At the r²SCAN level, orthorhombic HfZr2Rh2PdAl3 (Amm2) shows an E_f of -0.89 eV per atom.
At the r²SCAN level, rhombohedral K3WO3F3 (R3) shows an E_f of -2.76 eV per atom.
At the r²SCAN level, orthorhombic Sc4GaSiO (Cmcm) shows an E_f of -1.38 eV per atom.
According to r²SCAN, monoclinic Y8CoAu2 (C2/m) has an E_f of -0.37 eV per atom.
According to r²SCAN, rhombohedral Zn3Ga5 (R-3m) has an E_f of 0.09 eV per atom.
According to r2SCAN+rVV10, trigonal Sr2TeI2 (P-3m1) has an E_f of -1.97 eV per atom.
At the r²SCAN level, tetragonal Ca5Zn3 (P4/mmm) shows an E_f of -0.19 eV per atom.
At the r²SCAN level, trigonal BiRhTiO6 (P312) shows an E_f of -1.73 eV per atom.
According to r2SCAN+U, cubic Cu2Co3MnO8 (P4332) has an E_f of -1.26 eV per atom.
According to r²SCAN, triclinic Cr3Ni2Rh6 (P-1) has an E_f of -0.05 eV per atom.
According to r2SCAN+rVV10, monoclinic C4H4CdCl2N6 (C2/c) has an E_f of -0.09 eV per atom.
At the r²SCAN level, ScCoNi2C (P4/mmm) shows an E_f of -0.23 eV per atom.
According to r²SCAN, Ni6ZnAl (P-6m2) has an E_f of -0.25 eV per atom.
According to r²SCAN, triclinic Ag5Au4Sb (P-1) has an E_f of -0.02 eV per atom.
At the r2SCAN+rVV10 level, tetragonal Rb2LuF4 (I4/mmm) shows an E_f of -3.31 eV per atom.
At the r2SCAN+U+rVV10 level, monoclinic Rb2WBr4Cl2 (C2/m) shows an E_f of -1.40 eV per atom.